Computed values

(101)-oriented tetragonal Sc3CuAl2 surface in P4/mmm, #123, 15.3 Å film | SevenNet-0 (machine-learned potential) | surface energy: 1.46 J/m2
Ga3Al2P5 in Imm2, (010) surface, 9.6 Å film | HSEsol | calculated smallest direct gap: 2.149 eV
(311)-oriented cubic K2Pt surface in Fm-3m, #225, 11.3 Å film | DFT-r2SCAN | electron affinity: 1.95 eV
Fe3Si in Fm-3m, Zr substituting for Fe (next to 4 Fe and 4 Si), 1 in 24 | DFT-PBEsol | density of states within about 0.4 eV of the Fermi level: 0.825 states/eV per atom | spin polarisation near the Fermi level: 13.21 % | net spin moment of the cell: 36.17 μB | largest spin moment on one atom: 2.494 μB
AgInHfS3 in Cmcm, (010) surface, 15.0 Å film | DFT-HSE06 | calculated smallest direct gap: 1.093 eV
cubic Mg2AuAg in Fm-3m, #225 | DFT-PBEsol | density of states within about 0.4 eV of the Fermi level: 0.273 states/eV per atom
monoclinic RbKAgP in P2_1/m, #11, neutral Li interstitial, 32-atom cell, from the pure elements | DFT (LDA) (remark: doubtful: it includes the strain energy of another functional's geometry) | defect formation energy: 1.04 eV
hexagonal Ni7B3 in P6_3mc, #186, neutral Ni-site vacancy (site 3 of 3), 40-atom cell | DFT-r2SCAN | density of states within about 0.4 eV of the Fermi level: 0.556 states/eV per atom
(11-20)-oriented trigonal ordered In0.25Al0.75P0.5Sb0.5 surface in P3m1, #156, 8.3 Å film | DFT (LDA) (remark: doubtful: it includes the strain energy of another functional's geometry) | surface energy: 0.64 J/m2
quaternary Heusler CrFeCoGa in F-43m, Mo substituting for Cr, 1 in 8 | DFT-r2SCAN (remark: doubtful) | lattice constant a: 5.796 Å | mean distance from the doped site to its 8 nearest neighbours: 2.517 Å | change in volume per atom: 1.208 %
monoclinic ordered W0.5Mo0.5O3 in Pm, #6, 2D form, 2 layers | rev-vdW-DF2 | cleavage energy: 0.32 J/m2
NbCo in P63/mmc, neutral Nb vacancy (6-fold site), 36-atom cell, Nb-rich | DFT-HSE06 (remark: doubtful: it includes the strain energy of another functional's geometry) | defect formation energy: 3.19 eV